Computed values

With hybrid DFT (HSE06), we obtain for a nearest-neighbor V(Al)–H(i) pair in AlN (charge -1, spin 1/2, about Cs symmetry, nucleus: N with 4 Al at 1.89 to 1.93 Å, 2.87 Å from the atom with the most spin, mean of 2 alike) a principal ¹⁴N hyperfine value (smallest in size) of 1.87 MHz, a principal ¹⁴N hyperfine value (middle in size) of 1.91 MHz, a principal ¹⁴N hyperfine value (largest in size) of 8.30 MHz and a core-polarization part of the isotropic ¹⁴N hyperfine coupling of -1.95 MHz.

Calculations on the Ga(N) defect in GaN (charge 0, spin 1, about C3v symmetry, nucleus: N with 4 Ga at 1.91 to 1.96 Å, 3.28 Å from the atom with the most spin, mean of 3 alike) with hybrid DFT (HSE06) yield a principal ¹⁴N hyperfine value (smallest in size) of 0.60 MHz, a principal ¹⁴N hyperfine value (middle in size) of 0.68 MHz, a principal ¹⁴N hyperfine value (largest in size) of 1.72 MHz and a core-polarization part of the isotropic ¹⁴N hyperfine coupling of -0.29 MHz.

With hybrid DFT (HSE06), we obtain for Ge on Si's site next to interstitial O in β-Si3N4 [P63/m] (charge -1, spin 1/2, about C1 symmetry, nucleus: N with 3 Si at 1.74 to 1.75 Å, 2.54 Å from the atom with the most spin) (remark: this charge is never the stable one) a principal ¹⁴N hyperfine value (smallest in size) of 2.02 MHz, a principal ¹⁴N hyperfine value (middle in size) of 2.04 MHz, a principal ¹⁴N hyperfine value (largest in size) of 11.6 MHz and a core-polarization part of the isotropic ¹⁴N hyperfine coupling of -2.97 MHz.